With r²SCAN+SOC, we obtain for a (110)-oriented monoclinic Cs5F4Cl surface (#12) (8.1 Å thick layer) an ionization potential of 5.47 eV.

With HSE03, we obtain for a (11-20)-oriented rhombohedral ordered In0.2Ga0.2Al0.6P surface (#160) (3.9 Å thick layer) an ionization potential of 6.22 eV.